First-principles data

La2HfIr4Si3 in P-4m2 | DFT (r2SCAN) | absorptive part of the interband relative permittivity at 3 eV 13 | absorptive part of the interband relative permittivity at 5 eV 11
CaPdAl in P-62m | DFT (r2SCAN) | absorptive part of the interband relative permittivity at 3 eV 7.4 | absorptive part of the interband relative permittivity at 5 eV 3.7